zinc-blende GeSi (F-43m), Au on Si's site, ordered model, charge +1, no free-carrier scattering, 1e20 defects/cm³ by PBEsol (partly with r2SCAN force constants) + T-matrix and Boltzmann transport (remark: the same calculation in r2SCAN missed its lab check on dopants that give free carriers; rough, as its electronic state depends on the k-points; the real, disordered material conducts heat much less well; the force constants are rough) => mean phonon-defect scattering rate τ⁻¹ at 0.5 THz from the mass perturbation VM alone 0.071 ns⁻¹, mean phonon-defect scattering rate τ⁻¹ at 1 THz from the mass perturbation VM alone 1.7 ns⁻¹, mean phonon-defect scattering rate τ⁻¹ at 1.5 THz from the mass perturbation VM alone 27 ns⁻¹, mean phonon-defect scattering rate τ⁻¹ at 2 THz from the mass perturbation VM alone 190 ns⁻¹, mean phonon-defect scattering rate τ⁻¹ at 3 THz from the mass perturbation VM alone 33 ns⁻¹, mean phonon-defect scattering rate τ⁻¹ at 4 THz from the mass perturbation VM alone 35 ns⁻¹